DFT results

transition-state theory on ωB97M-V//r2SCAN+rVV10 gives the reaction O-ZrCl3* + H2O → O-ZrCl2(OH)* + HCl (co-reactant's ligand exchange; following O-H* + ZrCl4 → O-ZrCl3* + HCl; the grafted Zr is bonded to one O and one OH of the surface) on α-cristobalite SiO2(101) with 4.9 single silanols per nm² (1.63 nm² cell) (remark: r2SCAN+rVV10 missed its lab check on barriers; the products lie above the transition state) a log10(rate/s⁻¹) per free site from the gas at 1 Torr, 200 °C of 3.0, a log10(rate/s⁻¹) per free site from the gas at 1 Torr, 300 °C of 3.0, a log10(rate/s⁻¹) per free site from the gas at 1 Torr, 400 °C of 3.1, a log10 k (s⁻¹) for barrier crossing from the adsorbed state, 100 °C of 1.5, a log10 k (s⁻¹) for barrier crossing from the adsorbed state, 200 °C of 4.1 and a log10 k (s⁻¹) for barrier crossing from the adsorbed state, 300 °C of 5.8.

transition-state theory on rev-vdW-DF2//r2SCAN+rVV10 predicts that the reaction SiH2Cl2(g) → SiH2Cl* + Cl* (dissociative adsorption; the two halves go to facing atoms of two dimer rows) at whichever two nearby dimer atoms give the lowest path (bare Si and bare Si) on clean Si(001)-2×1 at an in-plane strain of +3.0% (2.51 nm² slab cell) (remark: r2SCAN+rVV10 missed its lab check on barriers; a bare dimer is flat rather than buckled in some state; a barrierless path may exist; on this stretched face a flat dimer may be lower) has a log10(rate/s⁻¹) per free site from the gas at 1 Torr, 400 °C of 3.7, a log10(rate/s⁻¹) per free site from the gas at 1 Torr, 600 °C of 3.3, a log10(rate/s⁻¹) per free site from the gas at 1 Torr, 800 °C of 3.0 and a log10(rate/s⁻¹) per free site from the gas at 1 Torr, 1000 °C of 2.9.

transition-state theory on HSE06-D3(BJ)//r2SCAN+rVV10 with a ωB97M-V cluster correction predicts that the reaction SiH2Cl2(g) → SiH2Cl* + Cl* (dissociative adsorption) at the two atoms of one dimer (bare Si and bare Si) on H-covered silicon (001) surface with 2×1 periodicity, apart from the reaction site, containing one Ge atom in the nearest like top-layer site not bonded to the reaction site (2.36 nm² slab cell) (remark: r2SCAN+rVV10 missed its lab check on barriers) has a log10(rate/s⁻¹) per free site from the gas at 1 Torr, 400 °C of 3.8, a log10(rate/s⁻¹) per free site from the gas at 1 Torr, 600 °C of 3.3, a log10(rate/s⁻¹) per free site from the gas at 1 Torr, 800 °C of 3.0, a log10(rate/s⁻¹) per free site from the gas at 1 Torr, 1000 °C of 2.8, a log10 k (s⁻¹) for barrier crossing from the adsorbed state, 400 °C of 11.2 and a log10 k (s⁻¹) for barrier crossing from the adsorbed state, 600 °C of 11.3.